First-principles data

CaMgZr2N4 in I-4m2 was studied in r2SCAN meta-GGA, where its electronic permittivity equals 8.84, its lowest optical vibration at Γ equals 20 cm⁻¹, its highest vibration at Γ, with the longitudinal shift equals 655 cm⁻¹ and its lowest polar vibration equals 20 cm⁻¹. CsBa₂SnS₄Cl in P2₁/c was studied in r2SCAN meta-GGA, where its electronic permittivity equals 4.16. RbAsF₆ (rubidium hexafluoroarsenate) in R3̄ was studied in r2SCAN meta-GGA, where its electronic permittivity equals 1.97, its lowest optical vibration at Γ equals 78 cm⁻¹ and its highest vibration at Γ, with the longitudinal shift equals 716 cm⁻¹. CsLaCdTe₃ in Cmcm was studied in r2SCAN meta-GGA, where its electronic permittivity equals 5.85. NaPbSCl in P4/mmm was studied in r2SCAN meta-GGA, where its electronic permittivity equals 7.72, its lowest optical vibration equals -24 cm⁻¹ and its highest vibration at Γ, with the longitudinal shift equals 246 cm⁻¹. Within r2SCAN meta-GGA, Na₂(BF₄)(BH₄) in P3m1 is found to have an electronic permittivity of 1.89, a lowest optical vibration of -78 cm⁻¹ and a highest vibration at Γ, with the longitudinal shift of 2465 cm⁻¹. Ba₃O₂(O₂) in Imm2 was studied in r2SCAN meta-GGA, where its electronic permittivity equals 3.67, its lowest optical vibration at Γ equals 48 cm⁻¹, its highest vibration at Γ, with the longitudinal shift equals 946 cm⁻¹ and its mean frequency of the polar vibrations equals 109 cm⁻¹. half-Heusler ZrRhBi was studied in r2SCAN meta-GGA, where its electronic permittivity equals 17.29, its lowest optical vibration at Γ equals 159 cm⁻¹ and its top vibration frequency equals 226 cm⁻¹. Within r2SCAN meta-GGA, Na₂Al₂O(BO₃)₂ in P312 is found to have an electronic permittivity of 2.39, a lowest optical vibration of -26 cm⁻¹ and a highest vibration at Γ, with the longitudinal shift of 1416 cm⁻¹. Within r2SCAN meta-GGA, Mg(ClO₂)₂ (magnesium chlorite) in P1̄ is found to have an electronic permittivity of 2.84. LiICl₄ (lithium tetrachloroiodate) in P1̄ was studied in r2SCAN meta-GGA, where its electronic permittivity equals 3.79. Within r2SCAN meta-GGA, RbPbF₃ (rubidium lead fluoride) in R3c is found to have an electronic permittivity of 2.64, a lowest optical vibration at Γ of 74 cm⁻¹, a highest vibration at Γ, with the longitudinal shift of 397 cm⁻¹ and a mean frequency of the polar vibrations of 145 cm⁻¹.